Simulation summary

1. Nb4W3 [R-3m]: DFT (r2SCAN) crystal density 12.95 g/cc, decomposition energy ΔEd (compound minus competing phases) 6 meV/atom, E_coh per atom 7.13 eV atom⁻¹, Fermi-level density of states 0.81 per eV per atom